crystal	symmetry	case	theory	result
CsTlPu2Cl8	P2/m	-	r²SCAN+rVV10	first-neighbor distance r(Pu–Cl) 2.66 Å; first-neighbor distance r(Tl–Cl) 3.18 Å; first-neighbor distance r(Cs–Cl) 3.35 Å
PrIr2B2	Fddd, No. 70	193Ir nuclear gamma resonance (NGR) spectrum	DFT (r2SCAN)	δ(Ir) relative to metallic Ir 0.95 mm/s
Gd3NbO7	Pnma, No. 62	-	DFT (r2SCAN)	theoretical bandgap 3.24 eV
VNiIr6	Fmmm, No. 69	-	DFT (r2SCAN)	maximum ρλ over the transport axes 8.78 ×10⁻¹⁶ Ω m²
C20H16N2O8	P-1, No. 2	-	r²SCAN+rVV10	formation enthalpy -0.34 eV per atom
ordered KI0.5Br0.5	Pmmn, No. 59	-	r²SCAN+rVV10	formation enthalpy -1.83 eV per atom
Ti4ZnGa5	P4/m, No. 83	-	DFT (r2SCAN)	ε″ (interband, 3 eV) 16; ε″ (interband, 5 eV) 15
Zn2PtO4	Imma, No. 74	-	r²SCAN shifted to the HSE06 gap	long-wavelength index of refraction 2.23; ion-clamped dielectric constant 4.96; index of refraction n for 589 nm light 2.31; birefringence in the long-wavelength limit 0.133; birefringence value (Δn) at λ = 589 nm 0.141; direct-transition absorption onset at α = 1 × 10⁴ cm⁻¹ 3.45 eV